Calculated properties

| crystal | symmetry | functional | result |
|---|---|---|---|
| tetragonal Cs2Sr2BiAs | P4mm, #99 | r2SCAN+rVV10 | shortest Sr–As distance 3.15 angstrom; shortest Sr–Bi distance 3.35 angstrom; shortest Cs–Bi distance 3.73 angstrom; shortest Cs–As distance 3.76 angstrom |
| Pd5GaTe | P4/mmm | r2SCAN meta-GGA | shortest Pd–Te distance 2.70 angstrom; shortest Pd–Ga distance 2.72 angstrom; closest Pd–Pd contact distance 2.72 angstrom |
| CoNi14Cu | Amm2 | r2SCAN meta-GGA | closest Ni–Ni contact distance 2.45 angstrom; shortest Co–Ni distance 2.46 angstrom; shortest Ni–Cu distance 2.46 angstrom |
| trigonal MnTi5S10 | P-3m1, #164 | r2SCAN+rVV10 | shortest Ti–S distance 2.39 angstrom; shortest Mn–S distance 2.50 angstrom |
| orthorhombic MnNi2P | Pnma, #62 | r2SCAN meta-GGA | shortest Ni–P distance 2.20 angstrom; shortest Mn–P distance 2.49 angstrom |
| monoclinic Cs3Sc2PaSe6 | C2/m, #12 | r2SCAN+rVV10 | shortest Sc–Se distance 2.77 angstrom; shortest Pa–Se distance 2.88 angstrom; shortest Cs–Se distance 3.49 angstrom |
| cubic TiNbWIr | F-43m, #216 | r2SCAN meta-GGA | shortest Nb–Ir distance 2.74 angstrom; shortest Nb–W distance 2.74 angstrom; shortest Ti–W distance 2.74 angstrom |
| tetragonal CsAg2CeF8 | I422, #97 | r2SCAN meta-GGA | shortest Ag–F distance 2.18 angstrom; shortest Ce–F distance 2.28 angstrom; shortest Cs–F distance 2.96 angstrom |
| trigonal CaMnSbO6 | P-31c, #163 | r2SCAN+U | shortest Mn–O distance 1.89 angstrom; shortest Sb–O distance 1.98 angstrom; shortest Ca–O distance 2.36 angstrom |
| trigonal Ba3AgBi2O9 | P-3m1, #164 | r2SCAN meta-GGA | shortest Bi–O distance 2.10 angstrom; shortest Ag–O distance 2.15 angstrom; shortest Ba–O distance 2.95 angstrom |
| cubic Zr3CoAl2C | Fd-3m, #227 | r2SCAN meta-GGA | shortest Zr–C distance 2.32 angstrom; shortest Co–Al distance 2.58 angstrom |
| trigonal Y2CuIn3 | P3m1, #156 | r2SCAN meta-GGA | shortest Cu–In distance 2.75 angstrom; closest In–In contact distance 2.85 angstrom; shortest Y–Cu distance 3.00 angstrom; shortest Y–In distance 3.13 angstrom |
| cubic MoCr3 | Fm-3m, #225 | r2SCAN meta-GGA | closest Cr–Cr contact distance 2.60 angstrom; shortest Mo–Cr distance 2.60 angstrom |
| Zr3RuB7 | Cmcm | r2SCAN meta-GGA | closest B–B contact distance 1.75 angstrom; shortest Ru–B distance 2.26 angstrom; shortest Zr–B distance 2.50 angstrom |
| Li3BiMnO6 | C2 | r2SCAN+U | shortest Mn–O distance 1.90 angstrom; shortest Li–O distance 1.95 angstrom; shortest Bi–O distance 2.10 angstrom |
| orthorhombic LaRh5Si2 | Immm, #71 | r2SCAN meta-GGA | shortest Rh–Si distance 2.29 angstrom; shortest La–Rh distance 3.16 angstrom |